Task: estimate the DFT-r2SCAN result for Hf4PdCu(110) (P4/mmm) (11.2 Å film).
Answer: mean density of states in a window of roughly ±0.2 eV centred on E_F 0.720 states/eV per atom

Q: What does r²SCAN+D3(BJ)-ATM give for Hf_Au in L12 Au3Cu (16.7% Hf)?
A: The mean density of states in a window of roughly ±0.4 eV centred on E_F is 0.517 states/eV per atom.

Task: estimate the DFT-PBEsol result for BaLa2Cu (P-3m1).
Answer: mean atomic volume 35.9 Å3/atom

Task: estimate the DFT-PBEsol result for PdCu3(10-10) (P6_3/mmc) (9.0 Å film).
Answer: E_surf 1.72 J/m2

Q: What does DFT-HSE06 give for NaCd7O8 (P4/mmm) (far pair) (remark: doubtful: it includes the strain energy of another functional's geometry)?
A: The energy of the pair relative to the two isolated defects is 0.210 eV.

Q: What does DFT-PBEsol give for P substituting for S (site 3 of 3) in CdS (R3m) (1 in 12) (remark: doubtful: the moment doesn't fit the electron count, so bands are partly filled on this k-mesh)?
A: The total spin moment m_s of the cell is 0.554 Bohr magnetons and the highest spin magnetic moment among all atomic sites is 0.172 Bohr magnetons.

Task: estimate the DFT-r2SCAN result for neutral V_Zn in Mg6ZnAl (P-6m2) (48-atom cell, from the pure elements).
Answer: formation energy 0.98 eV

Task: estimate the PET-OMat-S (machine-learned potential) result for the (10-10) surface of Mn3Rh2Pt (P-3m1) (11.1 Å film).
Answer: E_surf 2.03 J/m2

Task: estimate the DFT-HSE06 result for In_B (site 3 of 3) in AlB6N7 (C2) (1 in 24).
Answer: theoretical widest band gap in the vicinity of the Fermi level 5.104 eV and theoretical energy gap between occupied and unoccupied states 5.104 eV

Task: estimate the GW (G0W0 from r²SCAN) result for Mn_Li in Li3NbO4 (trilithium niobate) (I-43m) (1 in 12) (remark: doubtful).
Answer: theoretical widest band gap in the vicinity of the Fermi level 1.865 eV

Q: What does DFT-PBEsol give for Hf2N2O(100) (C2/m) (4.4 Å film)?
A: The electron affinity (EA) is 3.25 eV.

Task: estimate the DFT-HSE06 result for K4OBr2(100) (I4/mmm) (12.8 Å film).
Answer: ⟨d_NN⟩ 2.786 Å, separation of the film's two opposite outermost atomic planes 10.87 Å and shortest nearest-neighbor distance 2.513 Å